Computed values

Si(111) with every top Si atom bearing a single H, etch step (*Si)SiCl3 + Cl(g) → *Si• + SiCl4(g) (Cl• breaking the last Si-Si back bond), surface unit cell of 1.15 nm² / RPBE//r²SCAN+rVV10 (remark: r2SCAN+rVV10 missed its lab check on barriers; a barrierless path may exist; a lower path may exist; semilocal DFT tends to lower or remove radicals' barriers; the saddle covers only part of the step; the saddle may be that of another motion; without the halogen atom's spin-orbit coupling) / transition state energy with respect to the separated reactants: -0.25 eV
clean Si(001)-2×1, with one C atom just under the site, reaction PH3(g) → PH2* + H* (dissociative adsorption) at the two atoms of one dimer (bare Si and bare Si), 2.36 nm² cell / RPBE//r²SCAN+rVV10 (remark: not checked against measurements) / E_rxn (product vs. separated reactants): -1.89 eV
magnesium oxide (Fm-3m), Ge_Mg center, +2 charge state, 1 × 10²⁰ defects per cm³, excluding phonon scattering by free carriers / r²SCAN + T-matrix and Boltzmann transport (remark: this method missed its lab check on dopants that give free carriers; the defect's scattering is probably a little low) / lattice thermal conductivity reduction at 300 K: 21 % / excess thermal resistivity at 300 K: 5.1 m K/kW
the reaction H2* → 2 H* on Mo(110) precovered with 8.0 O per nm², 1.12 nm² cell / harmonic transition-state theory on rev-vdW-DF2 (remark: this method missed its lab check on clean surfaces' barriers; getting through the layer probably has a higher barrier) / log10 of the rate constant of the forward reaction in s⁻¹ at 200 °C: 11.6 / log10 of the rate constant of the forward reaction in s⁻¹ at 300 °C: 11.4 / log10 of the rate constant of the forward reaction in s⁻¹ at 400 °C: 11.2 / log10 of the site-normalized backward rate constant in s⁻¹ at unit coverages, 300 °C: 6.6 / log10 of the reactive sticking probability at 300 °C, assuming no blocking by the layer: -0.9
Si(100)-(2×1), with one H on each dimer atom versus methylated amorphous SiO2 (a model of SiOCH), with 2.8 Si-CH3 and 1.4 OH per nm², initial uptake of SiH3(NSi2H6) with no inhibitor, precursor partial pressure 10 Pa / transition-state theory on r²SCAN+rVV10 (no better than guessing on published processes) (remark: this method missed its lab check on sticking probabilities; first steps on ideal surfaces, not a film's selectivity; one patch of a glass that a learned potential made; the slab may have a lower form; this approach missed its lab check on selectivity) / log10 uptake rate ratio (H-terminated Si/SiOCH) at 150 °C: -10.4 / log10 uptake rate ratio (H-terminated Si/SiOCH) at 250 °C: -8.4 / log10 uptake rate ratio (H-terminated Si/SiOCH) at 350 °C: -7.0
cleavage of the Si–Ge bond by aqueous HF₂⁻ in the Si(GeH₃)₂F-GeH₃ cluster model of SiGe, explicit solvation by 3 further H2O, 1 mol dm⁻³ etchant, by an associative mechanism / LC-ωPBE-D3(BJ)/SMD//B3LYP-D4 (remark: this method missed its lab check; the change with temperature is unreliable; rough, as its top isn't a saddle; ωB97M-V's barriers for Ge and SiGe are far above those from measured etch rates) / decadic logarithm of the Eyring–Polanyi rate per bond in s⁻¹ at 80 °C with etchant at 1 mol dm⁻³: -1.5
In-Zn-O in the amorphous phase (In:Zn at. ratio 1:3), O atom (of a hydroxyl; neighbours Zn at 1.97 Å (which has 4 O), Zn at 2.07 Å (4 O), Zn at 2.15 Å (4 O); H at 1.006 Å; 1.01 Å from the defect) at interstitial H (charge +1; as a hydroxyl; nearest metals Zn at 2.4 Å, Zn at 2.5 Å, Zn at 2.6 Å, In at 2.7 Å and Zn at 2.8 Å), 1 eV broadening, energies calibrated against the measured ZnO peak / r²SCAN with a full core hole (remark: such values missed their lab check; a learned potential made the glass; includes a lasting rearrangement of the glass) / photon energy at which the O K-edge absorption cross section first reaches 0.25 Mb: 533.49 eV / O K-edge XAS centroid (528–548 eV): 539.38 eV / O K-edge absorption peak energy (single peak): 539.4 eV
Ir(CH₂CHCH₂)(CO)₃* → Ir(CO)₃* + CH₂CHCH₂* on Si-terminated IrSi(011) (lattice parameters b < a < c) / harmonic transition-state theory on r²SCAN+rVV10//rev-vdW-DF2 (remark: the same calculation in rev-vdW-DF2 missed its lab check on barriers) / log10 of the rate constant of the forward reaction in s⁻¹ at 200 °C: 10.1 / log10 of the rate constant of the forward reaction in s⁻¹ at 300 °C: 10.7 / log10 of the rate constant of the forward reaction in s⁻¹ at 400 °C: 11.2 / log10 of the site-normalized backward rate constant in s⁻¹ at unit coverages, 300 °C: 0.0 / log10 of the reaction probability per gas-surface collision at 300 °C: 0.0
β-ZrF₄(100) slab with one ZrF₄ unit added, reaction Zr(NH3)2* + 4 F* → ZrF4(NH3)2(g) at the added Zr atom (originally bonded to 6 F), surface unit cell of 1.54 nm² / rev-vdW-DF2//r²SCAN+rVV10 (remark: not checked against measurements) / desorption energy (E_des) of the etch product: 2.41 eV
α-quartz SiO2 (P3221), C on Si's site next to interstitial H, charge +1 / DFT-r2SCAN / atoms-in-molecules (AIM) charge of one oxygen atom 3.8 Å from the defect's center: -1.62 e / atoms-in-molecules (AIM) charge of one silicon atom 4.0 Å from the defect's center: 3.23 e / atoms-in-molecules (AIM) charge of one oxygen atom 4.3 Å from the defect's center: -1.62 e
one Ir adatom on free-standing monolayer 1H-MoS₂ with a 21.8° pentagon-heptagon tilt boundary containing S-S bonds / HSE06+rVV10 on r²SCAN+rVV10 geometries (remark: the same calculation in r2SCAN+rVV10 missed its lab check; the path didn't fully converge) / saddle-point energy for passing through, measured from the free-atom limit: -5.90 eV / energy at the top of the pass-through path measured from the adatom state on the pristine monolayer: -2.87 eV
6-atom Ta cluster on the Ti(0001) surface, energetically preferred flat adsorption geometry / DFT-PBEsol (remark: the program warned about an electronic state; the slab's magnetism may be an artefact) / d_min(Ta-Ta) in the cluster: 2.53 Å / shortest adsorbate–Ti(surface) distance: 2.50 Å / net spin magnetization of the cluster by Hirshfeld partitioning: 0.0 μB / cluster–substrate binding energy excluding the relaxation of the detached cluster (positive = bound): 23.72 eV
step in which adsorbed N₂H₄ and adsorbed F react to give adsorbed NH₂NH and adsorbed HF on Ir(111) / harmonic transition-state theory on optB88-vdW//rev-vdW-DF2 (remark: the same calculation in rev-vdW-DF2 missed its lab check on barriers) / log10 of the site-normalized backward rate constant in s⁻¹ at unit coverages, 300 °C: 9.6
dimerized Si₀.₅Ge₀.₅(100)-(2×1) with all dimer atoms singly capped by hydrogen, etch step (*Si)2SiF2 + HF(g) + H2O(g) → (*Si)SiF3 + *SiH + H2O(g) (HF breaking the Si-Si back bond, with H2O as the proton's relay; once the site has reacted with 1 HF), reactant geometry at Si: r(Si–F) = 1.60, 1.61 Å and r(Si–Si) = 2.34, 2.35 Å, scissile bond 2.35 Å, A_cell = 1.22 nm² / HSE06-D3(BJ)//r²SCAN+rVV10 (remark: r2SCAN+rVV10 missed its lab check on barriers; one random arrangement of the alloy) / intrinsic activation barrier (referenced to the adsorbed reactants): 1.38 eV / TS energy relative to isolated reactants: 0.61 eV / transition-state energy relative to the adsorbed products: 1.80 eV
H-transfer step from adsorbed CH₃C(O)CHCCHC to the Ru(0001) surface, CH₃C(O)CHCCHC* → CH₂C(O)CHCCHC* + H* / harmonic transition-state theory on RPBE//rev-vdW-DF2 / log10 of the rate constant of the forward reaction in s⁻¹ at 200 °C: 7.1 / log10 of the rate constant of the forward reaction in s⁻¹ at 300 °C: 8.0 / log10 of the rate constant of the forward reaction in s⁻¹ at 400 °C: 8.6 / log10 of the site-normalized backward rate constant in s⁻¹ at unit coverages, 300 °C: 6.9
Al substituting for Hf paired with an O vacancy at the 180° domain wall on (110) in polar orthorhombic (Pca2₁) HfO₂, with the tetragonal pattern reversed and the polar layers in register, charge +1, defect at (0, 0, 0) and (0.25, -0.25, 0.25) of the non-polar parent's cell, 3-fold O site, one defect per 73 Å² of wall, wall moving with oxygen crossing the cation plane / r²SCAN on r²SCAN+rVV10 geometries (remark: not checked against measurements; depends on the cell's width) / intrinsic domain-wall motion barrier (no defect) for the same wall area: 0.283 eV
polar orthorhombic (Pca21) Hf0.5Zr0.5O2 with Gd on 6.25% of the cation sites and compensating vacancies on 1.56% of the O sites, (111) film at +2% biaxial strain, one quasi-random Hf15Zr15Gd2O63 cell, lowest unconstrained path found for polarization reversal in 32 formula units / DFT-r2SCAN (remark: not checked against measurements) / polarization switching barrier: 16.8 meV per formula unit
the gas-phase ion-pair formation e⁻ + CF3OCH3 → CH3OCF2⁺ + F⁻ + e⁻, parent molecule: methyl trifluoromethyl ether / r²SCAN-D4//ωB97X-D3(BJ) (remark: not checked against measurements) / thermodynamic threshold energy at 0 K: 9.31 eV
WOCl₄ on hydroxylated α-Al₂O₃(0001) with 15.3 bridging OH per nm², 0.73 intact molecules per nm² / r²SCAN+rVV10 (remark: a bond of the surface opens) / Bader net charge on the adsorbed molecule or its fragments: -0.26 e / vacuum level shift ΔE_vac due to adsorption: 1.44 eV
amorphous organosilica (SiCOH) with a quarter of its siloxane linkages replaced by Si-CH₂-Si (represented by Si₃₂C₁₆O₄₈H₃₂), one Cl2 molecule / transition-state theory on r²SCAN on r²SCAN+rVV10 geometries (remark: not checked against measurements; the glass is a bond-switching model; for the intact gas, which may also react with the glass; may be too low, as a cell with no path isn't counted; uncertain by an order of magnitude or more; a real film may be far more permeable; in some cells one of the path's saddles is unconfirmed, so the barrier may be too low) / log10 of the permeability coefficient in mol/(m·s·Pa) at infinite dilution and 200 °C, median over 2 simulation cells: -46.1 / log10 of the permeability coefficient in mol/(m·s·Pa) at infinite dilution and 400 °C, median over 2 simulation cells: -37.1
180°-twisted PtSe₂ bilayer shifted halfway from AbC AcB to AbC BaC stacking, -4% equibiaxial strain, bottom-up stacking notation, uppercase anions / optB86b-vdW (remark: not checked against measurements; sensitive to the choice of valence shells) / energy difference relative to the AbC AcB stacking configuration: 21.98 meV per unit cell / interlayer separation measured between the facing planes of atoms: 3.129 Å
amorphous In-Ga-Zn oxide (In:Ga:Zn = 3:2:1), O atom (bonded to 2 In, 1 Ga and 1 Zn at 1.78 to 2.47 Å), defect-free, quenched sample 2 / r²SCAN with semicore states (remark: such values missed their lab check; a learned potential made the glass) / ¹⁷O quadrupolar coupling constant C_Q: 4.41 MHz
asymmetric (-4 -3 5)/(-1 0 1) interface between θ-CuAl₂ grains misoriented by 37° / PBEsol + Landauer transport (remark: the same calculation in r2SCAN missed its lab check on pure metals' clean boundaries; a lower structure may exist; a form of nearly equal energy has another resistance) / area-normalized resistance: 0.590 fΩ m² / average reflection probability R: 37.4 % / G/A (Landauer): 0.6328 ×10¹⁵ S/m²
β-silicon nitride (P6₃/m), (V_N + C_Si) complex, charge 0, spin 1/2, on the N site with 3 Si at a mean 1.73 Å, about Cs symmetry, nucleus: Si with 4 N at 1.72 to 1.78 Å, 2.83 Å from the atom with the most spin, mean of 2 alike / DFT-HSE06 (remark: the isotropic part lacks core polarization) / weakest principal silicon-29 hyperfine coupling: -19.7 MHz / middle principal silicon-29 HFC value by magnitude: -20.7 MHz / ²⁹Si A-tensor eigenvalue of greatest magnitude: -25.1 MHz
the reaction SiH2F2* → SiHF2* + H* on Si-terminated tetragonal WSi2(112) / r²SCAN+rVV10//rev-vdW-DF2 (remark: the same calculation in rev-vdW-DF2 missed its lab check) / Ea from the adsorbed reactant: 0.30 eV / TS energy vs. gas-phase reactant: 0.03 eV
the aqueous cleavage of the Si-N bond of Si(NHSiH3)3-NH2 (a cluster model of silicon nitride) by water (helped by H2PO4⁻), 3 further explicit waters, etchant at 1 mol/L, associative path / ωB97M-V/C-PCM//B3LYP-D4 (remark: this method missed its lab check) / complexation free energy at 25 °C (reactant complex minus separated reactants): 29.6 kJ/mol / relative Gibbs energy of TS1 (Si-O bond forming and H transfer, 25 °C, separated reactants taken as zero): 52.9 kJ/mol / ΔGIM relative to the sum of the isolated reactants (adduct intermediate, T = 25 °C): 7.5 kJ/mol / relative free energy of the product complex (PC) at 25 °C, with the sum of the isolated reactants set to zero: -40.8 kJ/mol
reaction NH* → H* + N* on Al/Ni-terminated NiAl(110) precovered with 10.7 O per nm², 0.94 nm² surface supercell / harmonic transition-state theory on r²SCAN+rVV10//rev-vdW-DF2 (remark: the same calculation in rev-vdW-DF2 missed its lab check on clean surfaces' barriers; the surface itself rearranges) / log10 of the site-normalized backward rate constant in s⁻¹ at unit coverages, 300 °C: 1.2
Nb-Rh compound NbRh₃ (P6₃/mmc), cell and coordinates from the r²SCAN meta-GGA / r²SCAN with spin–orbit coupling + Boltzmann transport with a constant relaxation time (remark: the same calculation in r2SCAN missed its lab check on Hall coefficients for a constant mean free path; may not be converged) / ordinary Hall effect (OHE) coefficient in a weak a-axis magnetic field at 295 K (negative for electrons): 1.94 ×10⁻¹⁰ m³/C / initial slope dρ_H/dB of the ordinary Hall resistivity at 295 K for B ∥ c (negative if electron-like): 4.64 ×10⁻¹⁰ m³/C / orientationally averaged weak-field ordinary Hall coefficient at 295 K: 2.84 ×10⁻¹⁰ m³/C
inverse perovskite Ba₃PbO, cell and coordinates from the r²SCAN meta-GGA / DFT-PBEsol (remark: without dispersion, so weakly bound layers or chains may lie too far apart; its Fermi surface is small, so slight doping could change this greatly; it has a gap, or nearly one, in some functional, so may be no metal) / average Fermi velocity: 3.77 ×10⁵ m/s
polar dissociation of an isolated Ni(O)H molecule to NiO⁺ and H⁻ by electron impact / PBE0-D3(BJ)//ωB97X-D3(BJ) (remark: not checked against measurements; a ground state's spin is unsure) / thermodynamic threshold energy at 0 K: 10.59 eV
CuAu-ordered GaAlAs₂ (P-4m2), Y_Al center, alloy with ordered site occupancies, growth conditions best suited to forming the defect, μ_Y − μ_Y(elemental) = -3.64 eV, μ_Al − μ_Al(elemental) = -1.25 eV / r²SCAN with HSE06 band edges (remark: the defect may not keep this charge in a larger cell; not checked against measurements) / formation energy in the -1 charge state with the Fermi level at the valence band maximum: 4.68 eV
reaction Al(CH3CH(CH2)CH3)3Cl* + TiCpCl2* → Al(CH3CH(CH2)CH3)2Cl* + Ti(CH3CH(CH2)CH3)CpCl2* on Al-terminated Al3Ti(110) / rev-vdW-DF2 (remark: this method missed its lab check; further bonds break past the saddle) / Ea relative to separately adsorbed reactants: 1.79 eV